Simulation summary

At the DFT-r2SCAN level, half-Heusler ZrCoSb(110) (slab thickness = 10.8 Å) shows a mean distance to the closest neighbouring atom of 2.535 Å, a vertical distance between the film's topmost and bottommost nuclei of 8.878 Å and a smallest interatomic separation of 2.421 Å.
At the PET-MAD-S 1.6+D3(BJ) (machine-learned potential) level, InGaS2 (space group R3m, No. 160) shows a formation energy from the elements of -0.77 eV atom⁻¹.
At the DFT-PBEsol level, a neutral Nb_i center in NbP (niobium phosphide) (space group I41md, No. 109) (36-atom simulation cell, P-rich chemical potentials) (remark: doubtful) shows a defect formation energy of 6.96 eV.
According to DFT-PBE, HfWC2 (space group P-6m2, No. 187) has a D(E) averaged from about 0.4 eV below to about 0.4 eV above E_F of 0.553 states/eV per atom.